[TASK on r²SCAN geometries] monoclinic β-Ga2O3 (C2/m) with 8.33% of the Ga atoms replaced by Re (3.2×10²¹ cm⁻³), periodic array of neutral dopants, site beside 6 O, at the undoped r2SCAN lattice, no spin-orbit coupling (remark: not checked against measurements): computed mean energy of the minority-spin Re d level in the gap (above the valence band edge) = 4.28 eV, computed bottom of the minority-spin Re d level in the gap (above the valence band edge) = 4.11 eV, computed top of the minority-spin Re d level in the gap (above the valence band edge) = 4.39 eV, filling of the minority-spin Re d level in the gap = 99 %, share on Re of the minority-spin Re d level in the gap = 84 %